Simulation summary

La4Mn7CoGe4 in R3m by r2SCAN (remark: doubtful: it includes the strain energy of another functional's geometry) → energy of mixing from LaCo2Ge and LaMn2Ge in the R-3m structure -21.05 meV/atom
LaMnCoGe in R3m, no. 160 by PBEsol (remark: doubtful: it includes the strain energy of another functional's geometry) → energy of mixing from LaCo2Ge and LaMn2Ge in the R-3m structure -14.67 meV/atom